Computed values

Task: estimate the PBE0-1/3 result for In3Al2GaSb6 [P31m] (+0.75% biaxial strain in the (0001) plane).
Answer: calculated E$_{g}$ 1.86 eV

Q: What does r2SCAN give for Ag$_{2}$HfPt [I4/mmm] (using the HfPtPd$_{2}$ cell parameters)?
A: The basal-plane ρλ is 11.48 10⁻¹⁶ Ω m² and the ρ$_{0}$ × λ (∥ c) is 40.26 10⁻¹⁶ Ω m².

Q: What does r2SCAN give for Al$_{3}$LaPt$_{4}$ [R$\bar{3}$m] (under biaxial strain of +1.5% in the (11$\bar{2}$0) plane)?
A: The lowest zone-centre optic mode frequency (negative when imaginary) is 62.92 cm-1.

Q: What does PBEsol give for PdPt$_{2}$Sn$_{4}$ [Cm]?
A: The bulk modulus K is 120 GPa.